Computed values

rhombohedral Bi2Te3, F_Te defect, on the 3a site with 6 Bi neighbours at a mean 3.27 Å, with the pure elements as reservoirs by HSE (remark: not checked against measurements) => defect formation enthalpy with the Fermi energy at midgap -1.96 eV, preferred defect charge q with the electron chemical potential at mid-gap 1 e, defect formation energy of the +1 charge state for E_F at the valence band edge -2.38 eV, defect formation energy of the -1 charge state for E_F at the valence band edge -0.95 eV
isolated Mg⁰–Re⁰ atom pair, lowest electronic state found, spin-unrestricted by scalar-relativistic MP2 (remark: unlike r2SCAN's) => twice the total spin projection (2S_z) at 1 Å 3, twice the total spin projection (2S_z) at 2 Å 5
gaseous [InCl3]2, name: indium trichloride dimer by ωB97X-D3(BJ) => ZPVE 0.215 eV, lowest vibrational frequency in the harmonic approximation 10 cm-1, highest harmonic vibrational frequency 424 cm-1
rutile GeO2 [P4_2/mnm, #136], Al_Ge-V_O, charge +1, atom: O with 2 Ge at 1.80 to 2.04 Å and 1 Al at 1.83 Å, 1.8 Å from the defect by r2SCAN ΔSCF (remark: such values missed their lab check) => O 1s XPS chemical shift relative to the defect-free host 0.47 eV, O 1s BE shift due to initial-state effects, relative to the perfect lattice 0.38 eV, final-state contribution to the O 1s core-level shift relative to the perfect crystal 0.09 eV
[Au(OH)(H2O)3]²⁺ in aqueous solution, square planar, singlet by ωB97M-V/SMD//B3LYP-D4 with 12 explicit outer waters => mean sum of IAO partial charges on the outer water molecules 0.75 e
Cu [Fm-3m], (335) surface, unreconstructed, vicinal to (111) by LDA on rescaled PBEsol geometries (remark: not checked against measurements) => electron work function 4.96 eV [experimental value: Cu (Fm-3m): work function = 4.65 eV (clean metal electrode)]
ZrB2 [P6/mmm, #191], migration of the W interstitial by PBEsol on r2SCAN geometries (remark: not checked against measurements) => energy of the true interstitial relative to the lowest-energy configuration, in which it occupies a host site 0.24 eV
fourth intermediate in the aqueous cleavage of the Si-N bond of Si(NH2)3-N(SiH3)2 (a cluster model of silicon nitride) by HF with H3O⁺, 3 further explicit waters, etchant at 1 mol/L, its parts already together, associative path; at this point: adduct by ωB97M-V/SMD//B3LYP-D4 => Si(central)–N(leaving) Wiberg index 0.63, net atomic charge of the silicon centre from intrinsic atomic orbitals 1.77 e, IAO charge q(N) of the leaving atom -1.32 e
Er-substituted polar orthorhombic Hf0.5Zr0.5O2 with Er on 6.25% of cation sites and 1.56% of the O sites vacant to compensate it, (001) film at +2% biaxial strain, one quasi-random Hf15Zr15Er2O63 cell by DFT-LDA (remark: not checked against measurements) => a-axis lattice parameter 5.310 Å, unit-cell parameter b 5.111 Å, lattice parameter c 4.973 Å
clean W(110) surface, tricarbonyl(trimethylenemethane)ruthenium adsorbed on a full inhibitor layer of 3-hexyne (bound by hexyne → C6H9* + ½ H2; 3.4 per nm²), 1.48 nm² cell, gas at 10 Pa by transition-state theory on r2SCAN+rVV10 (remark: not checked against measurements; with estimated vibrations) => lg θ_eq for molecular adsorption at 250 °C, with no reactions considered -9.6
amorphous In-Ga-Zn oxide (In:Ga:Zn = 1:1:2), O vacancy (charge +1; the missing O was bonded to 1 In, 1 Ga and 2 Zn; nearest metals In at 1.6 Å, Zn at 2.3 Å, Zn at 2.5 Å, Ga at 2.7 Å and Zn at 3.5 Å) by r²SCAN (remark: not checked against measurements; a learned potential made the glass; this form is never the stable one in HSE06) => square root of the second central moment of the full EPR spectrum due to In, Ga and H hyperfine interactions 521.9 mT, overall ESR hyperfine broadening from In, Ga and H nuclei (standard deviation σ, single dominant nucleus excluded) 2.5 mT, participation ratio (PR) of the spin density as a fraction of a roughly 160-atom cell 0.035
nitrogen substituting for oxygen in amorphous indium gallium zinc oxide (In:Ga:Zn = 1:1:4), at an O site originally bonded to Zn at 1.87 Å, Zn at 1.92 Å, Zn at 1.93 Å, In at 2.24 Å by r²SCAN (remark: a learned potential made the glass; not checked against measurements, and a related check on crystals missed; one site in one model; in a larger cell the conduction band may take its electrons) => reaction energy E_r for occupying the vacant O site from ½N2 (charge state going from 0 to -1, electron chemical potential at the CBM, negative if downhill) 1.15 eV, reaction energy E_r for occupying the vacant O site from ½N2 (charge state going from +2 to -1, electron chemical potential at the CBM, negative if downhill) 0.70 eV
3R-MoS2 [R3m], Cu on Mo's site by r2SCAN+rVV10 with HSE06 band edges (remark: less sure for a partly filled d or f shell; this method missed its lab check) => (0/-) acceptor level above the valence band 0.47 eV, (0/-) acceptor level below the conduction band 0.96 eV, (-/2-) double acceptor level above the valence band 1.07 eV, (-/2-) double acceptor level below the conduction band 0.35 eV
bare Mo(110), reaction [C4H7O]* + Mo(PhEt)2 → [C4H7O]Mo(PhEt)* + PhEt (Mo(PhEt)2 = bis(ethylbenzene)molybdenum) at a full inhibitor layer of butanal (bound by butanal → C4H7O* + ½ H2; 5.9 per nm²), less one molecule per cell,, 1.54 nm² cell by rev-vdW-DF2//r2SCAN+rVV10 (remark: not checked against measurements) => reaction energy between isolated reactants and isolated products 2.48 eV
a-InGaZnO (In:Ga:Zn = 1:2:1), Ga atom (bonded to 4 O at 1.83 to 1.87 Å), defect-free, quenched sample 1 by LAK on r2SCAN geometries (remark: such values missed their lab check; a learned potential made the glass) => ⁷¹Ga NMR quadrupolar coupling parameter C_Q 8.2 MHz
amorphous Al2O3 with 7.2 OH per nm², W atom (in C12H31N4W; bonded to 4 N, and to O of the surface) of reacted W(NtBu)2(NMe2)2 (turned into C12H31N4W (with H from the slab, on O)), coverage 0.45 per nm² by HSE06 ΔSCF on r2SCAN+rVV10 geometries (remark: its lab check passed, but had no case like this; one small patch, and a learned potential made the glass; the surface is metastable, as it has a lower form; its calibration, in a metal, may not carry over; other products may be lower; less sure for a transition metal in a compound) => E_B(W 4f7/2) (adsorbate-free surface E_vac = 0, calibrated to one experimental line) 39.26 eV